Computed values

[GGA-PBEsol] L11 CuNi (R-3m), (11-20) facet, film 4.9 angstroms in thickness: surface formation energy = 2.4 J/m^2
[EAM (force field)] Cu3Ni2 (C2/m), (100) facet, film 10.8 angstroms in thickness: surface formation energy = 2.8 J/m^2
[PET-OMat-S (machine-learned potential)] In2Ga3As4Sb (Cm), (010) surface, 8.4 Å film: surface formation energy = 0.5 J/m^2
[LDA] NbW (Cmmm), (100) facet, film 9.6 angstroms in thickness: surface formation energy = 3.8 J/m^2
[GGA-PBEsol] AlScO3 (C2/m), (001) facet, film 19.2 angstroms in thickness (remark: doubtful: it includes the strain energy of another functional's geometry): surface formation energy = 1.0 J/m^2
[GGA-PBEsol] AgCo (P-6m2), (11-20) facet, film 9.3 angstroms in thickness: surface formation energy = 1.2 J/m^2
[GGA-PBE] Au3AgIn (P3m1), (11-20) surface, 4.6 Å film: surface formation energy = 0.6 J/m^2
[MACE-MPA-0 (machine-learned potential)] C49 HfGe2, (001) facet, film 5.6 angstroms in thickness: surface formation energy = 1.4 J/m^2
[r2SCAN+rVV10] bcc Cr, (111) facet, film 4.9 angstroms in thickness: surface formation energy = 4.1 J/m^2 [measured: Cr (bcc, Im-3m): mean surface energy = 2.2 J/m²]
[GGA-PBE] Ni, (111) facet, film 16.3 angstroms in thickness: surface formation energy = 1.9 J/m^2 [measured: Ni (Fm-3m): mean surface energy = 1.81 J/m² (solid-vapor, at the melting point)]
[PBEsol+D3(BJ)] alpha-quartz SiO2 (P3221), (0001) surface, 7.4 Å film (remark: doubtful: it includes the strain energy of another functional's geometry): surface formation energy = 2.4 J/m^2 [measured: SiO2 (quartz, P3121): mean surface energy = 0.78 J/m² (powder)]
[PET-OMat-S (machine-learned potential)] Cu (Fm-3m), (001) surface, 8.9 Å film: surface formation energy = 1.6 J/m^2 [measured: Cu (Fm-3m): mean surface energy = 1.65 J/m² (solid-vapour)]